DFT results

Task: estimate the r2SCAN result for Sr2NbO3N (space group Cmcm).
Answer: minimum niobium–nitrogen bond distance d_min 1.96 Å, minimum niobium–oxygen bond distance d_min 2.03 Å and minimum strontium–oxygen bond distance d_min 2.45 Å

Task: estimate the r2SCAN+U result for Ba3CoO5 (space group I4/mcm).
Answer: minimum cobalt–oxygen bond distance d_min 1.79 Å and minimum barium–oxygen bond distance d_min 2.64 Å

Task: estimate the r2SCAN result for PdCrSnO6 (space group P42nm).
Answer: minimum chromium–oxygen bond distance d_min 1.90 Å, minimum palladium–oxygen bond distance d_min 1.98 Å and minimum tin–oxygen bond distance d_min 2.03 Å

Q: What does r2SCAN+U give for AlCrF6 (space group R-3)?
A: The minimum aluminum–fluorine bond distance d_min is 1.81 Å and the minimum chromium–fluorine bond distance d_min is 1.91 Å.

Task: estimate the r2SCAN result for ordered Ba3.5Ca0.5IrO6 (space group R32).
Answer: minimum iridium–oxygen bond distance d_min 2.06 Å, minimum calcium–oxygen bond distance d_min 2.38 Å and minimum barium–oxygen bond distance d_min 2.58 Å

Task: estimate the r2SCAN+rVV10 result for In2TeSe2 (space group C2/m).
Answer: minimum indium–selenium bond distance d_min 2.55 Å and minimum indium–tellurium bond distance d_min 2.85 Å

Task: estimate the r2SCAN+rVV10 result for ZrCl (space group R-3m).
Answer: minimum zirconium–chlorine bond distance d_min 2.63 Å

Q: What does r2SCAN give for IrSbS (space group Pca21)?
A: The minimum iridium–sulfur bond distance d_min is 2.44 Å and the minimum antimony–sulfur bond distance d_min is 2.50 Å.

Task: estimate the r2SCAN result for Na3NbO4 (space group C2/m).
Answer: minimum niobium–oxygen bond distance d_min 1.88 Å and minimum sodium–oxygen bond distance d_min 2.27 Å

Task: estimate the r2SCAN result for SrAgSeF (space group P4/nmm).
Answer: minimum strontium–fluorine bond distance d_min 2.49 Å and minimum silver–selenium bond distance d_min 2.78 Å

Q: What does r2SCAN give for NaMnAs (space group P4/nmm)?
A: The minimum manganese–arsenic bond distance d_min is 2.57 Å and the minimum sodium–arsenic bond distance d_min is 3.04 Å.

Task: estimate the r2SCAN+rVV10 result for Fe(H2PO2)3 (space group R-3).
Answer: minimum hydrogen–phosphorus bond distance d_min 1.40 Å, minimum phosphorus–oxygen bond distance d_min 1.52 Å and minimum iron–oxygen bond distance d_min 2.01 Å

Task: estimate the r2SCAN result for BaCu2F8 (space group C2).
Answer: minimum copper–fluorine bond distance d_min 1.76 Å and minimum barium–fluorine bond distance d_min 2.69 Å

Q: What does r2SCAN+U give for MgCoTeO6 (space group P-31c)?
A: The minimum cobalt–oxygen bond distance d_min is 1.87 Å, the minimum tellurium–oxygen bond distance d_min is 1.92 Å and the minimum magnesium–oxygen bond distance d_min is 2.13 Å.

Q: What does r2SCAN+rVV10 give for SrZrSe3 (space group Pnma)?
A: The minimum zirconium–selenium bond distance d_min is 2.58 Å and the minimum strontium–selenium bond distance d_min is 3.18 Å.

Q: What does r2SCAN+U give for SrV4O10 (space group Cm)?
A: The minimum vanadium–oxygen bond distance d_min is 1.61 Å and the minimum strontium–oxygen bond distance d_min is 2.50 Å.

Q: What does r2SCAN+U give for Sr4V3O10 (space group Immm)?
A: The minimum vanadium–oxygen bond distance d_min is 1.86 Å and the minimum strontium–oxygen bond distance d_min is 2.51 Å.

Task: estimate the r2SCAN+rVV10 result for Bi4SnS7 (space group P-3m1).
Answer: minimum bismuth–sulfur bond distance d_min 2.72 Å and minimum tin–sulfur bond distance d_min 2.88 Å

Task: estimate the r2SCAN+U result for Cr2(SO4)3 (space group R-3).
Answer: minimum sulfur–oxygen bond distance d_min 1.47 Å and minimum chromium–oxygen bond distance d_min 1.96 Å

Task: estimate the r2SCAN result for sternbergite (AgFe2S3).
Answer: minimum iron–sulfur bond distance d_min 2.24 Å and minimum silver–sulfur bond distance d_min 2.51 Å

Task: estimate the r2SCAN+U result for La2NiPdO6 (space group P2_1/c).
Answer: minimum palladium–oxygen bond distance d_min 2.01 Å, minimum nickel–oxygen bond distance d_min 2.04 Å and minimum lanthanum–oxygen bond distance d_min 2.40 Å

Q: What does r2SCAN give for Ca2CuFeO3S (space group P4/nmm)?
A: The minimum iron–oxygen bond distance d_min is 1.89 Å, the minimum calcium–oxygen bond distance d_min is 2.23 Å and the minimum copper–sulfur bond distance d_min is 2.39 Å.

Task: estimate the r2SCAN result for Pb2TiO4 (space group Pnma).
Answer: minimum titanium–oxygen bond distance d_min 1.82 Å and minimum lead–oxygen bond distance d_min 2.43 Å

Task: estimate the r2SCAN result for Tb2Ti2O7 (space group Fd-3m).
Answer: minimum titanium–oxygen bond distance d_min 1.96 Å and minimum terbium–oxygen bond distance d_min 2.19 Å